First-principles data

compound & symmetry & functional & result \\
\hline
Zn₄PdHf₅ & P4/mmm, tetragonal & r2SCAN & bare plasma frequency ω_pl 2.49 eV; square root of the mean-square Fermi velocity 3.30 ×10⁵ m/s; interconnect figure of merit ρλ 29.4 ×10⁻¹⁶ Ω m²; ω_p,min 1.46 eV; plasma frequency along the direction where it is highest 2.87 eV; resistivity scaling figure of merit ρλ for the best axis 22.6 ×10⁻¹⁶ Ω m² \\
AlGaScY & F4̄3m, cubic & r2SCAN & occupation n_4p per Ga atom 2.3; E_F-referenced center of mass of the occupied Ga 4p partial DOS -2.58 eV; occupation n_3p per Al atom 2.2; E_F-referenced center of mass of the occupied Al 3p partial DOS -2.38 eV \\
AgPd₂ & C2/m, monoclinic & r2SCAN & occupation n_4d per Pd atom 9.4; E_F-referenced center of mass of the occupied Pd 4d partial DOS -2.10 eV; occupation n_4d per Ag atom 9.8; E_F-referenced center of mass of the occupied Ag 4d partial DOS -4.15 eV \\
CuTlF₂ & P2₁/m, monoclinic & r²SCAN+rVV10 shifted to the HSE06 gap & n_∞ 2.02; ε_∞ 4.09; refractive index at 589 nm 2.11; optical anisotropy Δn in the long-wavelength limit 0.152; birefringence at 589 nm 0.196; Abbe number 15 \\